Simulation summary

Within DFT-PBE, Ti2Nb4Fe7 in R-3m is found to have a mean atomic volume of 14 Å^3/atom. Within DFT-PBE, Li2TaNbO6 in R-3 (sheared by +3.38% between the [11-20] and [1-100] axes) is found to have an average distance from each atom to its closest neighbor of 1.991 Å, a d_min(Ta–first shell) of 1.993 Å and a longest Ta bond length in the first coordination shell of 2.012 Å. TlAsO4 in I-4 was studied in DFT-PBEsol, where its lowest q = 0 optical phonon frequency ν_opt (minus sign if imaginary) equals 28.94 cm^-1. Li2TaAsO6 in P4/m was studied in DFT-r2SCAN, where its calculated minimum direct band gap equals 1.945 eV. A nanosheet of Sb4Ga2Se6Te3 (+4% in-plane biaxial strain) was studied in DFT-PBEsol (remark: doubtful), where its ionization potential (IP) equals 5.1 eV. Within DFT-PBEsol, Ta4OsFe2Ir in R-3m (-1.2% uniaxial strain along [0001]) is found to have a net magnetic moment μ of 0.4 μB/atom. Within DFT-PBEsol, Al2InGaO6 in R3 (+1.6% [11-20] uniaxial strain, lateral dimensions fixed) is found to have an average distance from each atom to its closest neighbor of 1.919 Å, a d_min(In–first shell) of 2.080 Å and a longest In bond length in the first coordination shell of 2.309 Å. Sr2MnBiO6 in Fm-3m was studied in DFT (LDA), where its electronic density of states near the Fermi level (within about 0.2 eV) equals 0.157 states/eV per atom, its near-E_F spin polarization equals 5.28 % and its maximum atom-resolved spin moment equals 2.715 μ_B. Within SevenNet-l3i5 (machine-learned potential), fluorite-type CoSi2 in Fm-3m (-2% biaxial strain parallel to (001)) is found to have a lowest q = 0 optical phonon frequency ν_opt (minus sign if imaginary) of 276.6 cm^-1. Ni2AsSb in P-6m2 (under uniaxial strain of +3% in the [11-20] direction) was studied in MACE-MPA-0 (machine-learned potential), where its energy relative to the unstrained structure equals 5.453 meV atom⁻¹ and its uniaxial stress (tension positive) equals 3.655 GPa. Within DFT-r2SCAN, Pb4AlRuTa2O12 in I4/mmm is found to have a maximum atom-resolved spin moment of 0.622 μ_B. Within rigid-ion Morse (force field), GeSi2O6 in C222 (-2.4% biaxial strain in the (001) plane) is found to have a mean atomic volume of 15 Å^3/atom.